ZrRhGa in P-62m | HSE06 | ΔE_f -1.02 eV per atom
HfScIr2 in P42/mmc, +3.6% uniaxial strain along [100], other dimensions held | r2SCAN | theoretical E_gap 0.00 eV
Y3Rh2Pt in P4/mmm, on the lattice of Sc3Rh2Pt | r2SCAN | average nearest-neighbour interatomic distance 2.798 Å | ⟨d_NN⟩ (Y site, 8-fold coordination) 2.803 Å
orthorhombic Al2Se3 (aluminum selenide) in Pna2_1, no. 33, pressurized to 1.5 GPa | GW (G0W0@r²SCAN) | theoretical E_gap 1.97 eV; vs observed: Al2Se3 (wurtzite, P63mc) at ambient pressure: band gap 3.1 eV (298 K)
orthorhombic Pb2Sn4MgCdTe8 in Fmmm, no. 69 | HSE06 | theoretical E_gap 0.00 eV
orthorhombic TiMoGe in Pnma, no. 62, pressurized to 7.5 GPa | PBEsol | average volume per atom 14.9 Å3/atom
tetragonal Sn13C in I-4m2, no. 119 | r2SCAN | electronic DOS in a window of about ±0.4 eV centered on the Fermi energy 0.182 states/eV per atom
WCrCo6 in Pmm2 | PET-OMat-S (machine-learned potential) | Debye temperature derived from elastic moduli 499.1 K
trigonal Sn3SSe3Te2 in P3m1, no. 156, P3m1 site ordering, fraction of unlike pairs = 0% | PBEsol+D3(BJ) | electronic DOS in a window of about ±0.4 eV centered on the Fermi energy 0.265 states/eV per atom
orthorhombic MgV2O5 in Cmcm, no. 63, pressurized to 12 GPa | HSE06 | theoretical E_gap 3.40 eV
monoclinic Ag2Au6BiSb in C2, no. 5 | PET-OMAD-S (machine-learned potential) (remark: without LO-TO splitting) | highest-frequency Γ mode without LO–TO splitting 140 cm⁻¹
Mg4PdCu2 in R-3m | PBEsol | ΔE_f -0.21 eV per atom
monoclinic LiGe2P3 in Cm, no. 8 | r2SCAN | electronic DOS in a window of about ±0.4 eV centered on the Fermi energy 0.138 states/eV per atom | energy per atom referenced to the Imm2 atomic arrangement 76.42 meV per atom
wurtzite GeC in P63mc | LDA | average volume per atom 11.6 Å3/atom
TaNbN in Cm, -1.5% biaxial strain in the (001) plane | r2SCAN (remark: doubtful) | strain energy E_s 8.818 meV per atom
orthorhombic Fe2Te in Cmcm, no. 63 | HISS | highest spin moment of any atom 3.133 μB
tetragonal Fe5Ga in P4/mmm, no. 123 | HSE06 | net spin moment 2.30 μB per atom
trigonal Cs2La2SSe3 in P3m1, no. 156 | PBEsol | ΔE_f -1.82 eV per atom
cubic WNi7 in Fm-3m, no. 225, under uniaxial strain of +2.4% in the [111] direction, other dimensions fixed | HSE06 (remark: doubtful) | highest spin moment of any atom 1.052 μB
Sr2Ti2Bi2OF2 in I4/mmm | TPSS (remark: doubtful: it includes the strain energy of another functional's geometry) | ΔE_f -2.17 eV per atom
tetragonal CrPt5 in P4/mmm, no. 123 | TM | net spin moment 0.16 μB per atom
monoclinic ScBN2 in C2/m, no. 12, uniaxial strain ∥ [100]: +2% | r2SCAN | average volume per atom 9.3 Å3/atom
cubic TiRuAl2 in F-43m, no. 216, biaxially strained by +2.25% in the (111) plane, cell otherwise fixed | r2SCAN | theoretical E_gap 0.40 eV
orthorhombic Ta3AgAu2Zn6 in Cmmm, no. 65 | PET-OMat-S (machine-learned potential) | Voigt–Reuss–Hill shear modulus 47.56 GPa | E_VRH 127.0 GPa | Poisson's ratio (Hill) 0.335 | isotropic aggregate V_P 3.942 km s⁻¹ | v_t (polycrystal) 1.965 km s⁻¹ | Debye temperature derived from elastic moduli 259.7 K